Simulation summary

With r2SCAN, we obtain for phosphorus substituting for nitrogen (P_N) in In2Sr4N (space group I41/amd) (1 out of 4) a density of states within about 0.4 eV of the Fermi energy of 0.465 states/eV per atom. Calculations on zinc substituting for arsenic (Zn_As) in Zr4C2SbAs (space group P-6m2) (1 out of 4) with r2SCAN-L yield a density of states within about 0.4 eV of the Fermi energy of 0.500 states/eV per atom. Calculations on Cu4Mg2SiGeS6Se2 (space group Cm) with TASK yield a hole effective mass (harmonic mean over directions) of 0.772 m_0. With HSE06, we obtain for neutral oxygen in an interstitial position (O_i) in Pd8Fe (space group I4/mmm) (supercell size: 27 atoms) a maximum site-projected spin moment of 3.856 Bohr magnetons. With vdW-DF3-opt2, we obtain for the (010) surface of Sc7Rh2Se2 (space group Imm2) (14.0 Å film) a work function of 4.02 eV. With PBEsol, we obtain for a (110) film of Mn2CoZn (about 8 Å thick, with Hg for the outermost Zn) (remark: doubtful) a mean nearest-neighbour distance of 2.411 Å, a height difference Δz between the highest and lowest atoms of 8.066 Å and a dNN between a substituted site and the rest of the film of 2.663 Å. With r2SCAN, we obtain for nitrogen substituting for oxygen (N_O) in GaLi3Cs2O4 (space group Ibam) (1 out of 16) a net spin magnetisation per cell of 1 Bohr magnetons and a maximum site-projected spin moment of 0.669 Bohr magnetons. With r2SCAN+D3(BJ)-ATM, we obtain for B3N2P (space group I-4m2) (remark: doubtful) a hole effective mass (harmonic mean over directions) of 0.278 m_0. With PBEsol, we obtain for the (100) surface of ScRuNiSi2 (space group I-4m2) (11.5 Å film) a density of states within about 0.2 eV of the Fermi energy of 0.526 states/eV per atom. With HISS, we obtain for Al4Cu5(110) surface (space group I4/mmm) (11.1 Å thick film) a density of states within about 0.2 eV of the Fermi energy of 0.304 states/eV per atom. With vdW-DF, we obtain for Ir2ZrSi(001) surface (space group Cmcm) (6.9 Å thick film) (remark: doubtful: it includes the strain energy of another functional's geometry) a surface energy σ of 2.86 J m-2. With PBEsol, we obtain for a neutral carbon vacancy (V_C) (site 2 of 3) in Zr5HfC5 (space group P-1) (supercell size: 33 atoms) a density of states within about 0.4 eV of the Fermi energy of 0.347 states/eV per atom.